## the reaction CH3OH* → CH3* + OH* on Ir(111) precovered with 1.9 (MeCp) per nm², 1.61 nm² cell
rev-vdW-DF2 results
remark: not checked against measurements
energy change of the surface reaction, each species adsorbed on its own: -0.27 eV

## dissociation of adsorbed SiH2OC(CH3)(CHC(CH3)(O)) into acac* and SiH2* on Pt(111), acac: acetylacetonate
rev-vdW-DF2 results
remark: not checked against measurements
energy change of the surface reaction, each species adsorbed on its own: 0.49 eV

## Si3N4 (amorphous, surface NH2: 4.3 nm⁻², surface NH: 4.3 nm⁻²), etch step (*N)2(*NH)Si(NH2) + HF(g) + HF(g) → (*N)2(*NH)SiF + HF(g) + NH3(g) (HF replacing NH2, with a second HF as the proton's relay), four-coordinate Si site, Si-N = 1.71/1.71/1.81/1.85 Å in the initial state, 1.71 Å bond dissociates, 1.16 nm² periodic cell
r2SCAN+rVV10 results
remark: not checked against measurements; its edge-sharing tetrahedra may be unusually reactive; one patch of a glass that a learned potential made; one site of one small amorphous model; the surface is metastable, as it has a lower form
E(separated products) − E(separated reactants): -1.01 eV

## the reaction Al(Me-amd)Cl2* → AlCl2* + Me-amd* on Al/Cu-terminated η2-CuAl(001) (axes b < c < a), Me-amd: N,N'-dimethylacetamidinate
RPBE//rev-vdW-DF2 results
remark: this method puts whole depositions too far uphill
energy change of the surface reaction, each species adsorbed on its own: -0.04 eV

## Si-rich hydrogenated amorphous silicon nitride (a-SiN:H, 13 at.% H, Si52N56H16 supercell), reaction Si-H + NH3 → Si-NH2 + H2 of one molecule with one Si-H bond, one site selected for low TS energy, d(Si–H) = 1.48 Å, attacked Si with 1 H and 3 N neighbors, leaving H with 1 Si
PBE0-D3(BJ) on r2SCAN+rVV10 geometries results
remark: the same calculation in r2SCAN+rVV10 missed its lab check on reaction energies; the glass is a bond-switching model
E(reacted glass) + E(gas-phase by-product) − E(pristine glass) − E(gas-phase reactant): -0.59 eV

## amorphous As2Se3, reaction Se-Se + H2 → Se-H + H-Se of one molecule with one Se-Se bond, at one 2.36 Å bond picked as typical, with the attacked Se bonded to 1 Se and 1 As, and the leaving Se to 1 Se and 1 As at an angle of 97° to the bond
rev-vdW-DF2 on r2SCAN+rVV10 geometries results
remark: the same calculation in r2SCAN+rVV10 missed its lab check on reaction energies; a learned potential made the glass
energy of reaction from the separated gas molecule and glass, negative when energetically favored: 0.28 eV

## the reaction Al(C2H5)3Cl* → Al(C2H5)3* + Cl* on Al-terminated NiAl(100)
RPBE//rev-vdW-DF2 results
remark: this method puts whole depositions too far uphill
energy change of the surface reaction, each species adsorbed on its own: 0.07 eV

## the reaction MoBr4* + SiI3* → MoBr3* + SiBrI3* on Mo/Si-terminated tetragonal MoSi2(110)
optB88-vdW//rev-vdW-DF2 results
remark: this method puts whole depositions too far uphill
energy change of the surface reaction, each species adsorbed on its own: 0.95 eV